[WC] trigonal titanium disulfide (TiS2) in P-3m1, ultrathin sheet, 1-layer (remark: doubtful): density of states within about 0.2 eV of the Fermi energy = 0.163 states/eV per atom
[optB88-vdW] Sc3AlN4 in R-3m, (11-20) surface, 6.2 Å film: EA = 2.8 eV
[DFT (LDA)] tetragonal ZnBeO2 in I-42d, (110) surface, 7.6 Å thick film: calculated Eg (direct) = 2.891 eV
[SevenNet-0 (machine-learned potential)] In2ScGaAl4O12 in P1: speed of sound (shear waves, polycrystal) = 3.716 km s⁻¹, Debye temperature derived from elastic moduli = 546.4 K
[DFT (PBEsol)] VSi5C6 in P-4m2: density of states within about 0.4 eV of the Fermi energy = 0.198 states/eV per atom
[PET-OMAD-S (machine-learned potential)] trigonal Sn3Ge6SeS5Te3 in P31m: heat of formation = -0.3 eV per atom
[vdW-DF-cx] monoclinic Zn4CdS3Se2 in Cm, arsenic substituting for selenium (site 2 of 2), 1 out of 6: calculated widest DOS gap near the Fermi level EF = 1.061 eV, calculated E_gap (HOMO-LUMO) = 0.000 eV
[r²SCAN+rVV10] marcasite-type nickel diantimonide, (001) surface, 11.7 Å thick film (remark: doubtful: it includes the strain energy of another functional's geometry): surface formation energy = 1.1 J/m2